| Formula | Symmetry | Functional | Result |
|---|---|---|---|
| VCsBr₃ | P6₃/mmc, No. 194 | r2SCAN+U+rVV10 | Bader partial charge averaged over Cs sites 0.86 e; Bader partial charge averaged over V sites 1.33 e; Bader partial charge averaged over Br sites -0.73 e |
| Au₂Nb₂Ta₃ | P1̄, No. 2 | r²SCAN | Bader partial charge averaged over Ta sites 0.37 e; Bader partial charge averaged over Nb sites 0.49 e; Bader partial charge averaged over Au sites -1.04 e |
| 1212-type Cu₂YBa₂TlO₇ | - | r2SCAN+U | Bader partial charge averaged over Tl sites 1.37 e; Bader partial charge averaged over Ba sites 1.56 e; Bader partial charge averaged over Y sites 2.24 e; Bader partial charge averaged over Cu sites 1.09 e; Bader partial charge averaged over O sites -1.27 e |
| Sr2PtCu3As4 | P-4m2 | r²SCAN | Bader partial charge averaged over Sr sites 1.42 e; Bader partial charge averaged over Pt sites -0.72 e; Bader partial charge averaged over Cu sites 0.08 e; Bader partial charge averaged over As sites -0.59 e |
| CaCoGe3 | I4mm | r²SCAN | Bader partial charge averaged over Ca sites 1.39 e; Bader partial charge averaged over Co sites -0.47 e; Bader partial charge averaged over Ge sites -0.31 e |
| YbTlI₃ | Cmcm, No. 63 | r2SCAN+rVV10 | Bader partial charge averaged over Tl sites 0.62 e; Bader partial charge averaged over Yb sites 1.49 e; Bader partial charge averaged over I sites -0.70 e |
| PtNi₆B₃ | P2₁/m, No. 11 | r²SCAN | Bader partial charge averaged over Ni sites 0.14 e; Bader partial charge averaged over Pt sites -0.51 e; Bader partial charge averaged over B sites -0.10 e |
| Al₃PdRhNiZr₃ | P6̄, No. 174 | r²SCAN | Bader partial charge averaged over Zr sites 1.57 e; Bader partial charge averaged over Ni sites -2.95 e; Bader partial charge averaged over Rh sites -2.47 e; Bader partial charge averaged over Pd sites -2.21 e; Bader partial charge averaged over Al sites 0.97 e |
| Ga₂PtPdSr | P4/nmm, No. 129 | r²SCAN | Bader partial charge averaged over Sr sites 1.43 e; Bader partial charge averaged over Pd sites -0.75 e; Bader partial charge averaged over Pt sites -1.45 e; Bader partial charge averaged over Ga sites 0.38 e |
| Zn₂Pt₃Ac | P6/mmm, No. 191 | r²SCAN | Bader partial charge averaged over Ac sites 1.83 e; Bader partial charge averaged over Pt sites -0.87 e; Bader partial charge averaged over Zn sites 0.39 e |
| SrMgCuGe2 | I-4m2 | r²SCAN | Bader partial charge averaged over Sr sites 1.37 e; Bader partial charge averaged over Mg sites 1.54 e; Bader partial charge averaged over Cu sites -0.29 e; Bader partial charge averaged over Ge sites -1.31 e |
| ordered Rb₀.₈Li₀.₂I | R3̄m, No. 166 | r2SCAN+rVV10 | Bader partial charge averaged over Rb sites 0.82 e; Bader partial charge averaged over Li sites 0.93 e; Bader partial charge averaged over I sites -0.84 e |